DFT results

## IrPt₇Si₈ (Pm), ε_biax = +3% in the (100) plane
r2SCAN meta-GGA results
maximum distance from Pt to its first-shell neighbors: 3.053 Å
(100) out-of-plane strain: -2.340 %

## PtIrSi₂ (Pmn2₁)
GGA-PBEsol results
maximum distance from Pt to its first-shell neighbors: 2.982 Å

## FePtPdNi (Pmmm), +1.2% biaxial strain in the (010) plane
GGA-PBE results
maximum distance from Pt to its first-shell neighbors: 2.726 Å
(010) out-of-plane strain: -1.358 %

## TiPt₃Si₄ (Pm), P = 1.5 GPa
GGA-PBE results
maximum distance from Pt to its first-shell neighbors: 3.062 Å
change in cell volume: -0.959 %

## W₃Ta₃PtAg (Pmmm)
r2SCAN meta-GGA results
maximum distance from Pt to its first-shell neighbors: 3.433 Å

## PtNiGeSi (Pm), ε_biax = -0.5% in the (010) plane
GGA-PBE results
maximum distance from Pt to its first-shell neighbors: 2.963 Å
(010) out-of-plane strain: 0.619 %

## Cs₂Pt₃S₂Se₂ (Fmm2), -3% strain applied along the [100] axis
GGA-PBEsol results
maximum distance from Pt to its first-shell neighbors: 2.466 Å
average lateral strain: 1.218 %

## InPtZn (Imma), -1.2% strain applied along the [001] axis
GGA-PBEsol results
maximum distance from Pt to its first-shell neighbors: 3.093 Å
average lateral strain: 0.603 %

## FePd₂Pt (Pmmm)
GGA-PBEsol results
maximum distance from Pt to its first-shell neighbors: 2.733 Å

## Pt₄S₃Se₃Te₂ (Pm), -0.8% strain applied along the [010] axis
GGA-PBEsol results
maximum distance from Pt to its first-shell neighbors: 2.675 Å
average lateral strain: 0.443 %

## Pt₄TiSi₃ (Pm), ε_biax = -0.8% in the (010) plane
GGA-PBEsol results
maximum distance from Pt to its first-shell neighbors: 2.952 Å
(010) out-of-plane strain: 1.253 %

## PtPdNi₂Si₄ (Pm), ε_biax = +2.4% in the (100) plane
GGA-PBEsol results
maximum distance from Pt to its first-shell neighbors: 2.910 Å
(100) out-of-plane strain: -2.009 %

## Ti₄Pt₃NiSi₈ (Pm), +1% strain applied along the [001] axis
GGA-PBE results
maximum distance from Pt to its first-shell neighbors: 2.915 Å
average lateral strain: -0.342 %

## Pt₈GeSi₇ (Pm), ε_biax = -2.25% in the (010) plane
r2SCAN meta-GGA results
maximum distance from Pt to its first-shell neighbors: 2.968 Å
(010) out-of-plane strain: 2.740 %

## Pt₃Cu (Pmmm), -1.2% strain applied along the [001] axis
GGA-PBE results
maximum distance from Pt to its first-shell neighbors: 2.774 Å

## Ti₃PtSi₄ (Pm), ε_biax = +1.5% in the (001) plane
GGA-PBEsol results
maximum distance from Pt to its first-shell neighbors: 2.697 Å
(001) out-of-plane strain: -2.098 %

## Ru₅Pt₃Ag₂ (Cmmm), +1.5% strain applied along the [100] axis
GGA-PBE results
maximum distance from Pt to its first-shell neighbors: 2.806 Å
average lateral strain: -0.508 %

## IrPt₇ (Cmmm), ε_biax = -1.5% in the (001) plane
GGA-PBEsol results
maximum distance from Pt to its first-shell neighbors: 2.788 Å
(001) out-of-plane strain: 1.931 %

## SnPtS₂Se₂ (Pm), ε_biax = +1.5% in the (001) plane
PBE+D3(BJ) results
maximum distance from Pt to its first-shell neighbors: 2.515 Å
(001) out-of-plane strain: -2.974 %

## PtIr₂Al₆ (Pmmm), ε_biax = +1% in the (001) plane
GGA-PBEsol results
maximum distance from Pt to its first-shell neighbors: 2.833 Å
(001) out-of-plane strain: -0.499 %

## Fe₂PtNi (Pmmm), ε_biax = +2% in the (001) plane
GGA-PBEsol results
maximum distance from Pt to its first-shell neighbors: 2.667 Å
(001) out-of-plane strain: -1.134 %

## Mn₂PtNi₅ (Pmmm), +1% strain applied along the [100] axis
GGA-PBEsol results
maximum distance from Pt to its first-shell neighbors: 2.584 Å
average lateral strain: -0.344 %

## Pt₂GeSi (Pmc2₁), ε_biax = +1.5% in the (001) plane
r2SCAN meta-GGA results
maximum distance from Pt to its first-shell neighbors: 3.017 Å
(001) out-of-plane strain: -1.568 %

## Mn₆Pt₅Cu (Pmmm), ε_biax = -1.6% in the (010) plane
GGA-PBE results
maximum distance from Pt to its first-shell neighbors: 2.993 Å

## HfPtSi (Pnma)
GGA-PBEsol results
maximum distance from Pt to its first-shell neighbors: 3.076 Å

## PtNi₃GeSi₃ (Pm), ε_biax = +1% in the (001) plane
GGA-PBEsol results
maximum distance from Pt to its first-shell neighbors: 2.812 Å
(001) out-of-plane strain: -1.081 %

## PtPdNi₂Ge₄ (Pm), ε_biax = +2.25% in the (001) plane
GGA-PBEsol results
maximum distance from Pt to its first-shell neighbors: 2.955 Å
(001) out-of-plane strain: -2.700 %

## Pt₁₀Tl₂AsP (Pmmm), -0.8% strain applied along the [100] axis
GGA-PBEsol results
maximum distance from Pt to its first-shell neighbors: 2.951 Å
average lateral strain: 0.331 %

## LaZn₂Pt₃ (Cmmm), +1.6% strain applied along the [010] axis
GGA-PBEsol results
maximum distance from Pt to its first-shell neighbors: 3.415 Å
average lateral strain: -0.589 %

## Fe₃Co₃Pt₂ (Pmmm), +0.75% strain applied along the [100] axis
GGA-PBEsol results
maximum distance from Pt to its first-shell neighbors: 2.593 Å

## HfPtSe₂Te₂ (P2/m), P = 3 GPa
r2SCAN meta-GGA results
maximum distance from Pt to its first-shell neighbors: 2.759 Å
change in cell volume: -9.422 %

## PtCuAl₄ (Cmmm), P = 3 GPa
r2SCAN meta-GGA results
maximum distance from Pt to its first-shell neighbors: 2.840 Å
change in cell volume: -2.368 %